First-principles data

With optB88-vdW//rev-vdW-DF2, we obtain for Al(CH<sub>3</sub>CH(CH<sub>2</sub>)CH<sub>3</sub>)I2 on the Al-terminated γ-TiAl(110) surface (remark: the same calculation in rev-vdW-DF2 missed its lab check; some starts fell apart, so it may be short-lived) an adsorption energy (negative values indicate binding) of -2.01 eV and an E<sub>f</sub> (vs. Al(s), CH<sub>4</sub>(g), HI(g), H<sub>2</sub>(g)) of -1.63 eV.
With HSE06-D3//r2SCAN+rVV10, we obtain for AlMe3 adsorbed on a free monolayer of WS2 (non-dissociative adsorption, θ = 0.72 nm⁻²) (remark: not checked against measurements; counts from the monomer, though the vapour can be largely dimers) an E<sub>ads</sub> (negative for stable adsorption) of -0.80 eV.
Calculations on SiH<sub>3</sub>N(CH<sub>3</sub>)<sub>2</sub>* on Si-terminated NiSi<sub>2</sub>(111) with rev-vdW-DF2 (remark: this method missed its lab check) yield an adsorption energy (negative values indicate binding) of -0.93 eV and a formation energy relative to CH<sub>4</sub>(g), NH<sub>3</sub>(g), SiH<sub>4</sub>(g) and H<sub>2</sub>(g) of 0.69 eV.
With HSE06-D3//r2SCAN+rVV10, we obtain for CF adsorbed on a free monolayer of MoS2 (coverage 0.72 per nm², intact) (remark: not checked against measurements) an E<sub>ads</sub> (negative for stable adsorption) of -0.49 eV.
With rev-vdW-DF2//r2SCAN+rVV10, we obtain for CHF3 adsorbed on Si(100)-(2×1), with one F on each dimer atom (coverage 0.85 per nm², intact) (remark: not checked against measurements) an E<sub>ads</sub> (negative for stable adsorption) of -0.24 eV.
Calculations on HN(CH<sub>3</sub>)<sub>2</sub>* on Al-terminated RuAl(100) with RPBE//rev-vdW-DF2 (remark: the same calculation in rev-vdW-DF2 missed its lab check) yield an adsorption energy (negative values indicate binding) of -0.47 eV and a formation energy relative to CH<sub>4</sub>(g), NH<sub>3</sub>(g) and H<sub>2</sub>(g) of 1.72 eV.
Calculations on CH<sub>2</sub>CCHCCH adsorbed on NiAl(110) exposing both Al and Ni atoms with RPBE//rev-vdW-DF2 (remark: the same calculation in rev-vdW-DF2 missed its lab check) yield an adsorption energy (negative values indicate binding) of -1.54 eV and a formation energy referenced to gas-phase CH<sub>4</sub> and H<sub>2</sub> of 8.11 eV.
Calculations on phenol adsorbed on amorphous SiO2 with 4.1 OH per nm² (non-dissociative adsorption, θ = 0.69 nm⁻²) with r2SCAN+rVV10 (remark: this method missed its lab check; one small patch, and a learned potential made the glass; the surface is metastable, as it has a lower form) yield an E<sub>ads</sub> (negative for stable adsorption) of -1.12 eV.
With r2SCAN+rVV10, we obtain for aniline adsorbed on Ru(0001), with a full layer of H in fcc hollows (non-dissociative adsorption, θ = 0.99 nm⁻²) (remark: not checked against measurements) an E<sub>ads</sub> (negative for stable adsorption) of -0.82 eV.
Calculations on W(CO)<sub>6</sub> adsorbate on the clean (111) surface of rhodium (non-dissociative adsorption, θ = 1.01 nm⁻²) with rev-vdW-DF2 (remark: the same calculation in r2SCAN+rVV10 missed its lab check; at best metastable, as a reacted form is lower in r2SCAN+rVV10) yield an E<sub>ads</sub> (negative for stable adsorption) of -0.39 eV.
With r2SCAN+rVV10, we obtain for TiN(111) with 1 ML O on the next N sites, H on 1/3 of the O, and adsorbed BCl<sub>3</sub> (non-dissociative adsorption, θ = 1.08 nm⁻²) (remark: not checked against measurements; an idealized termination) an E<sub>ads</sub> (negative for stable adsorption) of -1.33 eV.
With RPBE, we obtain for HBr adsorbate on the clean (110) surface of tungsten (non-dissociative adsorption, θ = 0.88 nm⁻²) (remark: the same calculation in r2SCAN+rVV10 missed its lab check; at best metastable, as a reacted form is lower in r2SCAN+rVV10) an E<sub>ads</sub> (negative for stable adsorption) of -0.03 eV.